Calculated properties

| crystal | symmetry | system | functional | result |
|---|---|---|---|---|
| orthorhombic Fe₃NiB₄ | Pmn2₁ | - | revPBE | density of states within about 0.4 eV of the Fermi energy 0.634 states/eV per atom; spin polarization near the Fermi level -51.47 %; largest local magnetic moment (spin contribution) 1.198 Bohr magnetons |
| In3NAsSb | P3m1 | neutral In vacancy (next to 1 As and 3 Sb), 24-atom cell | PBE+D3 | density of states within about 0.4 eV of the Fermi energy 0.309 states/eV per atom |
| tetragonal Rh₂Ni₃Al₁₀ | P4/mmm | neutral antisite Ni on the Rh sublattice (Ni_Rh), 30-atom cell | DFT (PBE) | density of states within about 0.4 eV of the Fermi energy 0.439 states/eV per atom |
| FeB-type LaSi | - | Al replacing Si (Al_Si), 1 in 16 | DFT (PBEsol) | density of states within about 0.4 eV of the Fermi energy 0.828 states/eV per atom |